Simulation summary

CaN2(100) [I4/mmm], 8.9 Å thick by DFT-LDA (remark: doubtful: it includes the strain energy of another functional's geometry) → γ_surf 0.81 J/m²
TiTaSi2(100) [Cmmm], 7.1 Å thick by PW91 (remark: doubtful: it includes the strain energy of another functional's geometry) → γ_surf 1.91 J/m²